DFT results

## ZrAu4 (space group I4/mmm)
r2SCAN meta-GGA results
remark: doubtful: a reported test of magnetic order or of stability may not show what is said of it
volume: 18 Å^3/atom

## CoFe3MnNi(110) surface (space group No. 99), 5.2 Å slab
HSEsol results
electronic DOS in a window of about ±0.2 eV centered on the Fermi energy: 0.240 states/eV per atom
electron spin polarization in an energy window around E_F: -12.62 %
maximum atom-resolved spin moment: 4.004 Bohr magnetons

## O6Si2Zr(001) surface (space group No. 15), 5.1 Å slab
HSE06 hybrid DFT results
electron affinity χ: 3.0 eV

## Ge7Si6Sn (space group No. 8), Bi-for-Ge substitution (Bi_Ge) (site 7 of 7), 1/21 substitution
DFT-LDA results
theoretical largest energy gap near the Fermi level: 0.232 eV
theoretical energy gap between occupied and unoccupied states: 0.000 eV

## CCr2Pd2, slab model of the (10-11) surface, ~7 Å thick, indexed on the ordered crystal's axes, outermost Cr replaced by Ti
r2SCAN meta-GGA results
theoretical band gap: 0.0 eV

## Zr6O11 (space group Pmm2)
HSE06 hybrid DFT results
theoretical largest energy gap near the Fermi level: 2.805 eV
theoretical energy gap between occupied and unoccupied states: 1.148 eV

## Ca2SnTe3 (space group No. 12)
DFT (PBEsol) results
theoretical largest energy gap near the Fermi level: 1.157 eV
theoretical energy gap between occupied and unoccupied states: 1.157 eV

## As4Mg2Sr3 (space group No. 12)
PET-OMat-S (machine-learned potential) results
bulk modulus K: 41 GPa

## S4SnY5(100) surface (space group No. 87), 13.3 Å slab
r²SCAN+D3(BJ)-ATM results
vacuum work function: 2.8 eV

## ordered HfS0.25Se1.5Te0.25 (space group No. 8)
HSE06+D3 results
theoretical band gap: 0.8 eV

## AuGaSc(11-20) surface (space group No. 194), 6.6 Å slab
DFT-LDA results
vacuum work function: 4.4 eV

## Al4As3Ga2P3 (space group No. 8), Si-for-P substitution (Si_P) (site 3 of 3), 1/6 substitution
r2SCAN meta-GGA results
remark: doubtful
net magnetic moment of the simulation cell (spin only): 0.219 Bohr magnetons
maximum atom-resolved spin moment: 0.048 Bohr magnetons